Simulation summary

crystal & system & method & remark & Ga 2p core-level binding energy shift relative to the Ga average in the defect-free film [eV] \\
\hline
low-density a-InGaZnO$_{4}$ (ρ = 4.75 g/cm³) & Ga atom (with a share of the trapped electrons; neighbours O at 1.77, 1.89, 1.90 and 1.92 Å; nearest metal Ga at 2.70 Å; 2.16 Å from the defect) at an O vacancy (charge 0; the missing O was bonded to 1 In, 2 Ga and 1 Zn; nearest metals Ga at 1.6 Å, In at 2.1 Å, Ga at 2.2 Å, Zn at 2.5 Å and Ga at 2.9 Å) & r2SCAN ΔSCF & not checked against measurements; a learned potential made the glass & -0.39 \\